LiYbSb in F-43m by r²SCAN => ΔE_f -0.87 eV atom⁻¹
ReGaSi in P4/nmm by GGA-PBE => density ρ 11.28 g/cm³, decomposition energy ΔE_d (compound minus competing phases) -32 meV atom⁻¹, crystal binding energy relative to isolated atoms 5.30 eV atom⁻¹
K4BaS3 in R-3m by r²SCAN => net magnetization 0.00 μ_B/atom
Ba2MgS2F2 in I-4m2 by r²SCAN => ΔE_f -2.83 eV atom⁻¹
La3RuO4N2 in Pc by r²SCAN => density ρ 6.75 g/cm³, decomposition energy ΔE_d (compound minus competing phases) 349 meV atom⁻¹, crystal binding energy relative to isolated atoms 6.12 eV atom⁻¹
TaWC in P4/mmm by GGA-PBE => ΔE_f -0.38 eV atom⁻¹
ErOBr in P4/nmm by GGA-PBE => density ρ 6.35 g/cm³, decomposition energy ΔE_d (compound minus competing phases) -59 meV atom⁻¹
Lu4N2S3 in C2/m by r²SCAN => average volume per atom 19.7 Å³ per atom